Calculated properties

Calculations on SrTiSb2O8 (No. 15) with DFT-PBEsol yield an enthalpy of formation of -1.99 eV per atom. With DFT (r2SCAN), we obtain for ScCuOSe (R-3m) a mh* (harmonic average over directions) of 0.613 m₀. With optPBE-vdW, we obtain for In2Ga2PSb3 (No. 166) an atomic volume of 25.3 Å³/atom. Calculations on C24H15F6O8PSe8 (No. 2) with r2SCAN+D3(BJ) yield an enthalpy of formation of -0.44 eV per atom.